Simulation summary

Formula & Symmetry & System & Functional & Remark & Fermi contact hyperfine coupling a$_{iso}$ of ¹⁷O [MHz] & Anisotropic part b of the ¹⁷O hyperfine interaction (A∥ = a$_{iso}$ + 2b) [MHz] & net spin within the atom's Voronoi cell [electrons] & p-orbital spin population in the atom's PAW sphere [electrons] \\
\hline
rutile titania & #136 & substitutional iron on the titanium site (FeTi), charge +1, spin 3/2, about C2v symmetry, nucleus: O with 3 Ti at 1.92 to 2.03 Å, 3.54 Å from the atom with the most spin, mean of 2 alike & HSE06 hybrid DFT & this charge is never the stable one; the ground state is unsure & -0.16 & -0.38 & 0.003 & 0.003 \\